DFT results

Compound	Space group	System	Functional	Remark	EA [eV]
La3AgSiS7 (10-10) surface	P6_3	S termination above S and La, from the bulk band edges	DFT-HSE06	-	3.48
MgZnSn2As4 (101) surface	I-4	a half-occupied layer of As termination above Zn, As and Sn, from the bulk band edges	DFT-HSE06	-	4.04
SmEr3S6 (30-1) surface	P2_1/m	S termination above 2 S, S and 2 S, from the bulk band edges	DFT-r2SCAN	4f levels left out	5.04
Cs2(UO2)2(SO4)3 (001) surface	P-42_1m	a half-occupied layer of Cs termination above Cs, from the bulk band edges	DFT-HSE06	-	2.78